Q: What does RPBE ΔSCF on r2SCAN+rVV10 geometries give for a surface Ni atom (bonded to H and 4 Si, and to Si of the adsorbate; 0.2 Å above the adsorbate-free surface's top heavy atom) beside intact adsorbed SiH3(NEt2) on bare, unpassivated NiSi(010) (space group No. 62, Pnma setting, b shortest) (θ = 0.89 nm⁻²) (remark: its lab check passed, but had no case like this; the thin slab distorts; the surface is metastable, as it has a lower form; its calibration, in a metal, may not carry over)?
A: The core-level Ni 2p3/2 binding energy (from the Fermi level, calibrated to one measured line) is 853.70 eV.

Q: What does PBEsol ΔSCF on r2SCAN+rVV10 geometries give for a Ni atom (in C5H5Ni; bonded to 5 C, and to O of the surface) of the adsorbed product of the step O-H* + NiCp2 → O-Ni(C5H5)* + CpH on α-cristobalite SiO2(101) with 4.9 single silanols per nm² (coverage 0.61 per nm²) (remark: its lab check passed, but had no case like this; its calibration, in a metal, may not carry over; the product may have lower forms; less sure, as electrons probably drifted into a level that the hole pulls down; about the mean of a spin-split line; functionals disagree widely; less sure for a transition metal in a compound)?
A: The core-level Ni 2p3/2 binding energy (from the vacuum level of the adsorbate-free surface, calibrated to one measured line) is 860.25 eV.

Task: estimate the PBEsol ΔSCF on r2SCAN+rVV10 geometries result for a surface Ni atom (bonded to 9 Ni, and to C of the adsorbate; 0.1 Å above the adsorbate-free surface's top heavy atom; one of 4 alike) beside the adsorbed product of the step CoCp(CO)2 → Co(C5H5)(CO)* + CO* on bare (111)-oriented nickel surface (θ = 1.20 nm⁻²) (remark: its lab check passed, but had no case like this; its calibration, in a metal, may not carry over; the product may have lower forms; about the mean of a spin-split line).
Answer: core-level Ni 2p3/2 binding energy (from the Fermi level, calibrated to one measured line) 852.15 eV

Task: estimate the r2SCAN ΔSCF on r2SCAN+rVV10 geometries result for a Ni atom (in C8H18N2Ni; bonded to H and 2 N, and to 2 Si of the surface) of the adsorbed product of the step Si-H* + Ni(iPr-amd)2 → Si-Ni(iPr-amd)* + HiPr-amd (iPr-amd = N,N'-diisopropylacetamidinato) on silicon (100) surface in the 2×1 reconstruction with one hydrogen atom bonded to each dimer atom (θ = 0.85 nm⁻²) (remark: its lab check passed, but had no case like this; its calibration, in a metal, may not carry over; the product may have lower forms; less sure for a transition metal in a compound).
Answer: core-level Ni 2p3/2 binding energy (from the vacuum level of the adsorbate-free surface, calibrated to one measured line) 857.81 eV